First-principles data

amorphous InZnO_x (In/Zn = 1/2), In atom (bonded to 6 O; 3.91 Å from the defect) at an O vacancy holding one H (charge +1; as H on metal; the missing O was bonded to 5 Zn; nearest metals Zn at 1.9 Å, Zn at 2.0 Å, Zn at 2.1 Å, Zn at 2.4 Å and Zn at 2.5 Å); r2SCAN (remark: not checked against measurements; a learned potential made the glass; without the cell's charged background, about 0.2 eV higher per unit of positive charge; with the core hole its sign may differ); initial-state In 1s binding-energy shift (relative to its element's mean in the defect-free film) -0.24 eV; initial-state In 1s binding-energy shift (relative to the same atom without the defect) -0.05 eV
Au in Fm-3m, #225, Mo diffusing by the vacancy mechanism, on Au's site, paired with a vacancy of Au; PBEsol on r²SCAN geometries; magnetic moment of Mo (in the lowest state) 1.07 μB
W(CH3)6(ads) → W(CH2)(CH3)5(ads) + H(ads) on tetragonal WSi2(112) (Si termination, H precoverage 7.2 nm⁻²), 1.24 nm² cell; r²SCAN+rVV10//rev-vdW-DF2 (remark: the same calculation in rev-vdW-DF2 missed its lab check on clean surfaces' barriers; only an estimate, as no saddle converged; the clean surface's value is doubtful); energy of the transition state less that on the clean surface, both relative to the gas 0.03 eV
Hf in place of one N atom 0.8 Å below the N-terminated ε-TaN(10-11) surface, Hf relaxes off the site; r²SCAN+rVV10 on rescaled rev-vdW-DF2 geometries (remark: the same calculation in rev-vdW-DF2 missed its lab check on pure metals); substitution energy (Hf taken from solid Hf, N returned to gaseous NH3 minus 3/2 H2) 2.28 eV
amorphous InGaZnO_x (In/Ga/Zn molar ratio 1/2/1), O atom (bonded to 1 In, 2 Ga and 1 Zn; 2.90 Å from the defect) at interstitial H (charge -1; as H on metal; nearest metals Ga at 1.5 Å, Ga at 2.6 Å, Ga at 2.8 Å, Ga at 3.4 Å and Zn at 3.4 Å); r2SCAN (remark: such values missed their lab check; a learned potential made the glass; usually not the lowest form at this charge; includes a lasting rearrangement of the glass); quadrupole coupling C_Q of ¹⁷O 2.93 MHz; field-gradient asymmetry η 0.61
fluorinated monoclinic ZrO2(-111) surface at a F coverage of 18.0 nm⁻², reaction Zr(CH3CN)* + 4 F* → Zr vacancy + ZrF4(CH3CN)(g) at a top Zr atom (originally bonded to 6 F; already out on the surface, 6.4 Å from its lattice site), in a rebuilt form of the surface, 1.33 nm² cell; rev-vdW-DF2//r²SCAN+rVV10 (remark: not checked against measurements; includes a rearrangement of the surface; the surface has many rebuilt forms, and lower ones may exist; the surface is metastable, as it has a lower form); desorption energy of the etch product 2.55 eV
bare monoclinic HfO2(001), etch step CH2F2(g) → CH2F (on 1 Hf and 1 O) + F (on 2 Hf), with the surface's Hf-O parted (CH2F2 breaking its C-F bond), 1.06 nm² cell; r²SCAN+rVV10 (remark: the surface is metastable, as it has a lower form); Bader charge of the reacting Hf atom at the transition state 2.72 e; Bader charge of the reacting O atom at the transition state -1.28 e; Bader charge of the reacting C atom at the transition state 0.83 e; Bader charge of the reacting F atom at the transition state -0.74 e
Pd2Si (palladium silicide) in P-62m, #189, Nb solute, rich limits set by the pure elements or spontaneous vacancies, ignoring other compounds; PBEsol on r²SCAN geometries (remark: not checked against measurements; a lower, disordered structure isn't counted; this route is in doubt); equilibrium activation energy of diffusion as an interstitial, from its most stable site (Pd-rich) 4.03 eV; equilibrium activation energy of diffusion as an interstitial, from its most stable site (Si-rich) 4.19 eV
NbSi2 in P6222, Ir migration by the vacancy mechanism, on Si's site, paired with a vacancy of Si; RPBE on r²SCAN geometries (remark: not checked against measurements); solute-vacancy binding energy (positive if they attract) 0.65 eV
MoO2Cl2 adsorbed on Mo(321) already carrying 5.4 Al adatoms per square nanometre, 1.11 nm² cell; optB88-vdW//rev-vdW-DF2 (remark: the same calculation in rev-vdW-DF2 missed its lab check on clean surfaces; it may split as it lands); adsorption energy (negative if bound) -5.36 eV
Cu substituting for Al at the Σ7 (321)[-111] symmetric tilt grain boundary in CsCl-type NiAl, most stable site, one solute atom per 0.92 nm²; r2SCAN; shortest Cu-Ni distance from the solute 2.43 Å; shortest Cu-Al distance from the solute 2.51 Å; Bader charge of the Cu solute -0.33 e; Voronoi volume of the Cu solute 11.9 Å³
SiH adsorbed on Si-terminated Mo3Si(110) precovered with 14.8 Si per nm², 1.35 nm² cell; rev-vdW-DF2 (remark: an adsorbed state may be short-lived; the layer has a lower arrangement that the search missed); net Bader charge on the adsorbate -0.03 e; work function change on adsorption -0.11 eV; highest harmonic wavenumber of the adsorbate 2061 cm-1
amorphous InZnO_x (In/Zn = 2/1), O atom (bonded to 4 In; 3.71 Å from the defect) at interstitial H (charge -1; as a hydroxyl; nearest metals Zn at 2.4 Å, Zn at 2.5 Å, In at 2.7 Å, In at 2.8 Å and In at 3.0 Å); HSE06 on r²SCAN geometries (remark: such values missed their lab check; a learned potential made the glass; metals trap two of the electrons, and in HSE06 such forms are almost never as stable as charge +1; includes a lasting rearrangement of the glass); quadrupole coupling C_Q of ¹⁷O 2.60 MHz
Si–O bond cleavage by H2O in the tin silicate cluster SiF3-OSn(OH)3 in aqueous solution, 3 further explicit waters, in pure water, associative path; r²SCAN-D4/SMD//B3LYP-D4 (remark: this method missed its lab check; includes the metal's uptake of water; the metal may hold too few waters; forms with a further bridge, which can be much lower, were left out); Gibbs energy of the reactant complex relative to the separated reactants (25 °C) -58.5 kJ/mol; Gibbs energy of the first transition state relative to the separated reactants (Si-O forms, 25 °C) -27.7 kJ/mol; Gibbs energy of the first intermediate relative to the separated reactants (adduct, 25 °C) -35.7 kJ/mol; Gibbs energy of the second intermediate relative to the separated reactants (adduct, 25 °C) -50.1 kJ/mol; Gibbs energy of the third transition state relative to the separated reactants (2 H transfers, 25 °C) -25.1 kJ/mol; Gibbs energy of the third intermediate relative to the separated reactants (adduct, 25 °C) -41.1 kJ/mol
rock-salt GaN co-doped with 8.33 at.% Li and 16.7 at.% Ti (cation basis), stress-free, one quasi-random Ga36Ti8Li4N48 cell; r²SCAN+rVV10; effective coordination number of N 5.8; mean bond length of N 2.099 Å
ZB InP, defect pair of N incorporated on the P sublattice and O incorporated on the P sublattice, charge -1, C1 but nearly Cs symmetry, local vibrational mode: the highest of 5, mainly a stretch of In-N; r2SCAN; isotope shift of the harmonic wavenumber (¹⁵N in place of ¹⁴N at the defect's N) -15.4 cm-1
ferroelectric LiTaO3 in R3c, interstitial Pt; G0W0 from r²SCAN + r²SCAN relaxation energies (remark: a lower state may be missing; spin-orbit coupling matters here, and is left out; less sure for a partly filled d or f shell; an unsure finite-size correction; the host's gap is unsure; the guest may have taken a host atom's site; not converged with the cell's size; not checked against measurements); transition level above valence band (+4/+2) 3.24 eV
OH-terminated amorphous SiO2 (4.1 OH nm⁻²), band of the Mo-Cl stretch of Cl bonded to Mo (one mode per cell) at the reacting site before the step O-H* + (O)2MoCl3* → (O)3MoCl2* + HCl (earlier: MoCl5 binds at O-H and loses Cl as HCl, then the grafted group loses Cl as HCl to another O-H), 1.5 nm² cell; r²SCAN+rVV10 (remark: one small patch, and a learned potential made the glass; noisy force constants); Cartesian force constant between the bond's two atoms (along the bond) 15.7 eV/Å²
(111)-oriented SrF2 surface, reaction Sr* + 2 F* + 2 PEt3(g) → Sr vacancy + SrF2(PEt3)2(g) at a top Sr atom (originally bonded to 7 F), 1.29 nm² cell; HSE06-D3(BJ)//r²SCAN+rVV10 (remark: not checked against measurements); overall reaction energy per atom removed 4.99 eV
Ga7AlAs8 (gallium aluminum arsenide) in F-43m, #216, Hf incorporated on the Ga sublattice, an ordered alloy, on the 24g site with 4 As neighbours at a mean 2.46 Å; r2SCAN; distance from the Hf atom to its nearest neighbour, As (charge 0) 2.57 Å; displacement of the Hf atom from the lattice site (charge 0) 0.03 Å
baddeleyite (ZrO2), Ir incorporated on the Zr sublattice, charge +1, spin 1, about C1 symmetry, nucleus: Zr with 7 O at 2.02 to 2.37 Å, 3.43 Å from the atom with the most spin; DD-PBE0 on HSE06 geometries (remark: not checked against measurements; the ground state is unsure); quadrupole coupling eQVzz/h of ⁹¹Zr -32.5 MHz
CH3CCH on the Al-terminated (10-11) surface of Ni2Al3; rev-vdW-DF2 (remark: this method missed its lab check on binding energies); harmonic free energy of adsorption at 10 Pa (200 °C) -1.35 eV; harmonic free energy of adsorption at 10 Pa (300 °C) -1.07 eV; harmonic free energy of adsorption at 10 Pa (400 °C) -0.80 eV
AlN(10-10) with 1 ML OH atop surface Al and 1 ML H atop surface N (one per site), band of the bend of NH bonded to three Al (the higher in wavenumber of 2 such; one mode per cell) at the reacting site before the step O-H* + MoO2Cl2 → O-MoO2Cl* + HCl, 0.9 nm² cell; r²SCAN+rVV10 (remark: not checked against measurements); infrared intensity (per cell, field normal to the surface) 0.0 km/mol
slab model of the monoclinic HfO2 (001) surface (P21/c, free-standing, 6 cation layers), 2×1 cell, bare, doped with 1 Y for Hf and 1 interstitial H per 53 Å² cell, dopants in the second cation layer; r²SCAN+rVV10 (remark: not checked against measurements; includes a move of the H to the surface); solution energy (taking up bixbyite Y2O3 and H2O and giving off monoclinic HfO2) -0.876 eV per Y; change on doping in the vacuum-level step (face near the dopants minus far face) -1.03 eV
reaction Si2H6* → SiH3SiH2* + H* on Ru/Si-terminated CsCl-type RuSi(110) with 6.2 CO per nm² preadsorbed, 0.97 nm² cell; rev-vdW-DF2 (remark: this method missed its lab check on clean surfaces' barriers; an adsorbate has partly split; an adsorbed state may be short-lived; it may split as it lands; the saddle has no imaginary mode on a rigid slab); activation barrier from the adsorbed reactant 0.19 eV
C diffusion along the Cu(111)/Mo(110) coincidence interface, matched at 10:8 surface cells, rotated by 5.3°, Mo strained by 0.3% and -1.7%; PBEsol (remark: the same calculation in r2SCAN missed its lab check; an idealized interface); activation energy including any defect formation (along [-101]) 1.14 eV; activation energy including any defect formation (along [1-21]) 1.46 eV; activation energy in the easiest direction minus the bulk's -0.06 eV; activation energy in the easiest direction minus the bulk's, plus the segregation energy -2.03 eV
C-substituted Si3Ge (P-4m2, 0.521% of Si atoms replaced, dopant density 1.9×10²⁰ cm⁻³), ordered alloy, periodic array of neutral dopants, site beside 4 Si, at the undoped r2SCAN lattice, site symmetry -42m, no spin-orbit coupling; r2SCAN (remark: not checked against measurements; another form is close in energy, and other methods may prefer it); number of free carriers per dopant in the host's bands 0.00
bare, unpassivated NiSi(010) (space group No. 62, Pnma setting, b shortest), surface Si atom (bonded to 4 Ni and Si, and to Ge of the adsorbate; level with the adsorbate-free surface's top heavy atom) beside intact adsorbed GeCl4, coverage 0.89 per nm²; r²SCAN ΔSCF on r²SCAN+rVV10 geometries (remark: its lab check passed, but had no case like this; the thin slab distorts; the surface is metastable, as it has a lower form; partly dissociated, with a bond stretched by over 18%; at best metastable, as a reacted form is lower); core-level Si 2p3/2 binding energy (from the Fermi level, calibrated to one measured line) 99.42 eV; core-level Si 2p3/2 binding-energy shift (relative to the substrate's own line) -0.14 eV; initial-state part of the Si 2p3/2 shift (relative to the substrate's own line) -0.10 eV; final-state (screening) part of the Si 2p3/2 shift (relative to the substrate's own line) -0.04 eV
an extra Ag atom in amorphous SiOₓ with x = 1.5, charge -1, Fermi level at mid-gap, mean over cells' lowest sites; PBEsol on r²SCAN geometries (remark: not checked against measurements; the glass is a bond-switching model); solution energy (against bulk Ag) 2.65 eV; solution energy (against a free Ag atom) -0.44 eV
cluster of 3 Ru atoms on adsorbate-free Ge(100) in the p(2×2) buckled-dimer reconstruction, lowest form found, including any reaction with the surface; rev-vdW-DF2 (remark: the same calculation in r2SCAN+rVV10 missed its lab check; an atom lies within the surface; the lowest form lies wholly beneath the top layer; it reacts with the surface, and a lower structure may well be missing); binding energy per atom against isolated adatoms (positive if bound) -0.04 eV; energy per atom relative to the bulk metal 0.36 eV
adsorbate-free Ti(0001) surface, ordered monolayer of the phosphonic acid C12H27O3P (R-PO(OH)2 → RPO3H* + ½ H2, R = dodecyl), 3.37 molecules per nm², 1 per cell; r²SCAN+rVV10 on rev-vdW-DF2 geometries (remark: not checked against measurements; r2SCAN+rVV10's magnetism here may be an artefact); work function of the uncoated surface 4.63 eV
amorphous InGaZnO_x (In/Ga/Zn molar ratio 3/1/1), O atom (bonded to 1 In and 3 Ga at 1.91 to 2.33 Å), defect-free, quenched sample 8; r²SCAN with semicore states (remark: such values missed their lab check; a learned potential made the glass); quadrupole coupling C_Q of ¹⁷O 3.32 MHz